Simulation summary

Calculations on Bi2GeS (I-42d) (on the lattice of Tl2GeS) with PET-MAD-S 1.6 (machine-learned potential) yield a lowest optical phonon frequency at Γ (imaginary shown as negative) of -146.0 1/cm.

With r²SCAN, we obtain for Pd$_3$Nb$_2$O$_8$ (No. 2) a lowest optical phonon frequency at Γ (imaginary shown as negative) of 103.4 1/cm.

Calculations on Sc3CoIn2 (P4/mmm) with HSE yield a lowest optical phonon frequency at Γ (imaginary shown as negative) of 79.70 1/cm.

Calculations on Nb$_5$Ni (No. 65) (20 GPa) with GGA-PBEsol yield a lowest optical phonon frequency at Γ (imaginary shown as negative) of 125.6 1/cm.